First-principles data

Calculations on a neutral S vacancy defect in La2O2S (space group C2/m, #12) (+1.2% biaxial (10-10) strain, 30-atom supercell, elemental reference states) with PBE+D3(BJ) (remark: doubtful: it includes the strain energy of another functional's geometry) yield a formation enthalpy of 5.3 eV.